Calculated properties

With LDA, we obtain for Si:Hf0.5Zr0.5O2 in the antipolar Pbca phase, 6.25 cation% Si (clamped to the polar phase's (001) plane at +3% biaxial strain, in its own lowest orientation, one quasi-random Hf15Zr15Si2O64 cell) (remark: not checked against measurements) a shortest lattice parameter of the pseudocubic cell of 4.828 Å, a second-longest pseudocubic lattice parameter of 5.129 Å and a pseudocubic long-axis length of 5.384 Å.

Calculations on gold atom replacing selenium in a free-standing 2H-WSe2 monolayer with HSE06 (remark: such sites, shapes and spins missed their lab check) yield a total spin magnetisation (q = +1) of 0.0 μB, a d(Au–W) to the nearest neighbour at q = +1 of 2.74 Å, an Au Bader charge, charge state +1 of -0.25 e, a total spin magnetisation (q = 0) of 1 μB, a d(Au–W) to the nearest neighbour at q = 0 of 2.71 Å and an Au Bader charge, charge state 0 of -0.30 e.

With ωB97M-V//ωB97X-D3(BJ), we obtain for the gas-phase dissociation RhCp(CNMe) → Rh(CNMe) + Cp (CNMe: methyl isocyanide) (remark: not checked against measurements; a ground state's spin is unsure) a bond strength (BDE, 0 K) of 2.86 eV.

With RPBE//rev-vdW-DF2, we obtain for the elementary step Al(C2H5)I* + * → AlI* + C2H5* on Al-terminated Al3Ta(110) (remark: the saddle has no imaginary mode on a rigid slab) a forward activation barrier from the adsorbed reactant of 0.76 eV.

Calculations on bulk polar (Pca21) Hf0.5Zr0.5O2 (ordered alloy, at +2% biaxial strain in its (111) plane) with r2SCAN+rVV10 (remark: not checked against measurements) yield an edge a of its 12-atom cell of 5.295 Å, an edge b of its 12-atom cell of 5.076 Å and an edge c of its 12-atom cell of 5.091 Å.

With rev-vdW-DF2, we obtain for the SiCl3I adsorbate on the Si termination of HfSi(210) (axis convention b < c < a) (remark: an adsorbate has partly split) a ΔZPE of adsorption of -0.01 eV, a net QTAIM charge on the adsorbate of -1.03 e, a ΔΦ_ads at an area of 1.07 nm² per adsorbate of 0.69 eV and a highest-frequency harmonic mode of the adsorbate of 486 cm^-1.

Calculations on substitutional Sn on the Si site at a perfect screw dislocation in elemental silicon [Fd-3m, cubic] (Burgers vector 1/2⟨110⟩, line along ⟨110⟩, core structure: glide set, reconstructed with a double period, one defect per 15.4 Å of line) with r²SCAN (remark: this method missed its lab check) yield a dislocation binding energy of the defect with charge 0, positive if attractive of 0.31 eV.

With r2SCAN ΔSCF on r2SCAN+rVV10 geometries, we obtain for a surface Hf atom (bonded to 5 O and F; 3.2 Å below the surface's top heavy atom; one of 2 alike) of amorphous HfO2 with 6.7 F per nm² (remark: its lab check passed, but had no case like this; one small patch, and a learned potential made the glass; the surface is metastable, as it has a lower form; less sure for a transition metal in a compound) a Hf 4f7/2 BE shift from the substrate signal of 0.64 eV, a Hf 4f7/2 initial-state shift vs. the substrate line of 0.48 eV and a core-hole screening contribution to the Hf 4f7/2 BE shift relative to the substrate signal of 0.16 eV.

With RPBE//rev-vdW-DF2, we obtain for the reaction Ti(N(CH3)2)2* → Ti(N(CH3)2)* + N(CH3)2* on Al-terminated γ-TiAl(110) (remark: may include the slab's own magnetism) a forward activation barrier from the adsorbed reactant of 1.18 eV.

Calculations on the (2,3) stacking fault on (0001) in carborundum [P6_3mc, hexagonal] (6H polytype, Zhdanov numbers counted towards the Si face) with PBEsol on r2SCAN geometries (remark: not checked against measurements) yield a planar fault energy of -1.3 mJ/m².

With r2SCAN+rVV10, we obtain for one Ne atom in H-free a-SiO_xC_y with 9 at.% C (cell composition Si42C10O64) (at one cell's lowest site, centred 3.09 Å from the nearest atom of the undisturbed glass, closest contact Ne to O 3.10 Å, at rest) (remark: the glass is a bond-switching model) a highest harmonic frequency of the guest (host atoms fixed) of 70 cm^-1 and a guest harm. vib. freq. (2nd highest, glass fixed) of 50 cm^-1.

With HSE06 on r2SCAN geometries, we obtain for heavily doped GaAs (F-43m) with 3.7% substitution of As by C ([C] = 8.1×10²⁰ cm⁻³) (periodic array of neutral dopants, at the undoped r2SCAN lattice, no spin-orbit coupling) (remark: not checked against measurements) a Fermi level penetration into the valence band (rigid bands of the pure host, same hole density) of 0.255 eV and a Fermi-level DOS of the undoped crystal in the rigid-band approximation (RBA) at the same hole density p of 5e+21 per eV per cm³.